DFT results

HSE06-D3//r2SCAN+rVV10 run on NH adsorbed on fluorinated monoclinic HfO2(-111), with 18.3 F per nm², coverage 0.76 per nm², intact (remark: not checked against measurements; the surface is metastable, as it has a lower form; a bond of the surface opens) finished: adsorption energy (negative if bound) = -1.66 eV
ωB97M-V//r2SCAN+rVV10 run on HfCp2Me2 adsorbed on bare Cu2O(111), coverage 0.81 per nm², intact (remark: not checked against measurements; the surface is metastable, as it has a lower form; at best metastable, as a reacted form is lower in r2SCAN+rVV10) finished: adsorption energy (negative if bound) = -1.97 eV
optB88-vdW//rev-vdW-DF2 run on C2H2 adsorbed on Mo(110) with an O precoverage of 10.7 nm⁻², 1.12 nm² cell (remark: the same calculation in rev-vdW-DF2 missed its lab check on clean surfaces; the layer has a lower arrangement that the search missed) finished: adsorption energy (negative if bound) = -3.27 eV, change in adsorption energy from the clean surface (positive if weaker) = 0.71 eV
r2SCAN+rVV10 run on SiCl2 adsorbed on bare anatase TiO2(101), coverage 0.86 per nm², intact (remark: not checked against measurements; the gap nearly closes, so it's sensitive to the cell and method) finished: adsorption energy (negative if bound) = -3.43 eV
rev-vdW-DF2//r2SCAN+rVV10 run on NH3 adsorbed on β-Si3N4(0001) with 6.0 Si-H and 6.0 NH per nm², coverage 0.67 per nm², intact (remark: not checked against measurements) finished: adsorption energy (negative if bound) = -0.33 eV
HSE06-D3//r2SCAN+rVV10 run on NEt3 adsorbed on 4H-SiC(0001), with one OH on each top Si atom, coverage 1.02 per nm², intact (remark: not checked against measurements; an idealized termination) finished: adsorption energy (negative if bound) = -0.57 eV
rev-vdW-DF2 run on IrCl(CO)3 adsorbate on IrSi(011) with Si termination, indexed with axes b < a < c (remark: this method missed its lab check; some starts fell apart, so it may be short-lived) finished: adsorption energy (negative if bound) = -2.97 eV, formation energy (against Ir(s), CH4(g), H2O(g), HCl(g) and H2(g)) = 3.36 eV
r2SCAN+rVV10 run on SiI4 adsorbed on Si(100)-(2×1) with one OH and one H per dimer, all OH on the same side of the row, coverage 0.85 per nm², intact (remark: not checked against measurements) finished: adsorption energy (negative if bound) = -0.63 eV